| Crystal | Space group | Case | Method | Result | observed |
|---|---|---|---|---|---|
| melilite-type Be2Ho2O7Si | - | - | r2SCAN | max. EO coefficient r_ij 0.21 pm/V; largest product of the cubed refractive index and the Pockels coefficient 1.32 pm/V; largest n³r divided by the dielectric constant along the field 0.12 pm/V | - |
| ClNPu | R-3m | - | r2SCAN+rVV10 | Pu 6d orbital occupancy per atom 1.6; normalized first moment of the occupied Pu 6d projected density of states about the VBM -3.39 eV; Pu 5f orbital occupancy per atom 4.9; normalized first moment of the occupied Pu 5f projected density of states about the VBM -1.29 eV; N 2p orbital occupancy per atom 3.7; normalized first moment of the occupied N 2p projected density of states about the VBM -2.63 eV | - |
| orthorhombic AgInS2 | - | - | GW (G0W0 from r2SCAN) | calculated band gap E_g 1.87 eV | band gap = 1.96 eV (orthorhombic, single crystal) |
| O5V2 | C2/m | Si replacing vanadium | r2SCAN+rVV10 with HSE06 band edges | (+2/+1) double donor level above the valence band 1.19 eV; (+2/+1) double donor level below the conduction band 1.95 eV | - |
| InIrTi | C2/m | - | r2SCAN | magnitude of e²qQ/h at the Ir site 604 MHz; highest NQR transition frequency for Ir 304 MHz | - |
| amorphous Sb17Se83 | - | - | r2SCAN+rVV10 | CN_avg 2.190; formation energy -0.019 eV atom⁻¹ | - |
| Mg5CrS6 | C2/m | - | r2SCAN + spin-orbit coupling | magnetic anisotropy constant K 0.0004 MJ/m³; MCA energy 0.0005 meV per magnetic atom | - |
| Cs3Mo2I9 | P63/mmc | - | r2SCAN + spin-orbit coupling | Mo orbital moment for magnetization along the c axis 0.052 μ_B; orbital moment of Mo for a-axis magnetisation 0.044 μ_B | - |